Formula; Case; Method; Remark; Zr Bader charge [e]; Combined Bader charge of the ligands [e]; Δz(Zr), outward positive [angstrom]; d_min(Zr–surface) [angstrom]; Remaining back-bond count of the Zr atom to the surface
fluorinated m-ZrO2(-111) with 18.0 F/nm²; "top Zr atom (originally bonded to 6 F; already out on the surface, 6.4 Å from its lattice site) carrying 3 SCH3 (the surface has 3 F fewer), rebuilt surface, 1.33 nm² simulation cell"; r2SCAN+rVV10; "a state may be metastable; includes a rearrangement of the surface; the surface has many rebuilt forms, and lower ones may exist; the surface is metastable, as it has a lower form"; 2.45; -1.33; -0.17; 2.22; 2